Calculated properties

Within revTPSS, Ag₃HfF₇ in R3m, #160 (remark: doubtful) is found to have a directional harmonic mean hole mass ⟨1/m_h*⟩⁻¹ of 3.963 m₀.